FeNi2 in Immm; r2SCAN; imaginary dielectric function ε_2 (interband only) at 0.5 eV 28; imaginary dielectric function ε_2 (interband only) at 0.75 eV 18; imaginary dielectric function ε_2 (interband only) at 1 eV 20; imaginary dielectric function ε_2 (interband only) at 1.25 eV 28; imaginary dielectric function ε_2 (interband only) at 1.5 eV 35; imaginary dielectric function ε_2 (interband only) at 2 eV 29